Q: What does r²SCAN give for AuPd₂La₂ in #127?
A: The ε2^inter(3 eV) is 9.3 and the ε2^inter(5 eV) is 8.0.

Task: estimate the r²SCAN result for GaRhNiLa in #160.
Answer: ε2^inter(3 eV) 14 and ε2^inter(5 eV) 5.1

Q: What does r²SCAN give for Ti2Nb2C3 in C2/m?
A: The ε2^inter(0.5 eV) is 48, the ε2^inter(0.75 eV) is 33, the ε2^inter(1 eV) is 31, the ε2^inter(1.25 eV) is 29, the ε2^inter(1.5 eV) is 26 and the ε2^inter(2 eV) is 18.

Q: What does r²SCAN+rVV10 give for PtY₄TeSe₂ in #10?
A: The ε2^inter(0.5 eV) is 42, the ε2^inter(0.75 eV) is 28, the ε2^inter(1 eV) is 14, the ε2^inter(1.25 eV) is 8.2, the ε2^inter(1.5 eV) is 5.0 and the ε2^inter(2 eV) is 5.2.

Q: What does r²SCAN give for Sn₃PtK in #107?
A: The ε2^inter(3 eV) is 13 and the ε2^inter(5 eV) is 4.9.

Q: What does r²SCAN give for AuScSb₂ in #8?
A: The ε2^inter(3 eV) is 14 and the ε2^inter(5 eV) is 7.2.

Q: What does r²SCAN give for Mo4Co3 in P6/mmm?
A: The ε2^inter(3 eV) is 24 and the ε2^inter(5 eV) is 13.

Task: estimate the r²SCAN result for Sc4RhZn2In in R-3m.
Answer: ε2^inter(3 eV) 13 and ε2^inter(5 eV) 9.2

Task: estimate the r²SCAN result for Ti₄GeSi in #124.
Answer: ε2^inter(3 eV) 14 and ε2^inter(5 eV) 12

Q: What does r²SCAN give for Au₃Ni₂Hf₃ in #189?
A: The ε2^inter(3 eV) is 18 and the ε2^inter(5 eV) is 8.4.

Q: What does r²SCAN give for Ir₃YSi₇ in #167?
A: The ε2^inter(3 eV) is 20 and the ε2^inter(5 eV) is 17.

Q: What does r²SCAN give for PdRhMg₄ in #123?
A: The ε2^inter(0.5 eV) is 66, the ε2^inter(0.75 eV) is 25, the ε2^inter(1 eV) is 24, the ε2^inter(1.25 eV) is 21, the ε2^inter(1.5 eV) is 18 and the ε2^inter(2 eV) is 7.5.

Task: estimate the r²SCAN result for Ru₂V₂Ge in #166.
Answer: ε2^inter(0.5 eV) 47, ε2^inter(0.75 eV) 26, ε2^inter(1 eV) 25, ε2^inter(1.25 eV) 27, ε2^inter(1.5 eV) 21 and ε2^inter(2 eV) 31

Q: What does r²SCAN give for HgPd₅As in #123?
A: The ε2^inter(0.5 eV) is 23, the ε2^inter(0.75 eV) is 37, the ε2^inter(1 eV) is 36, the ε2^inter(1.25 eV) is 32, the ε2^inter(1.5 eV) is 28 and the ε2^inter(2 eV) is 22.

Q: What does r²SCAN give for Sn₂Al₃AgY₃ in #189?
A: The ε2^inter(3 eV) is 16 and the ε2^inter(5 eV) is 6.6.

Q: What does r²SCAN+rVV10 give for La₈Sb₃PTe₄ in #166?
A: The ε2^inter(3 eV) is 8.2 and the ε2^inter(5 eV) is 8.6.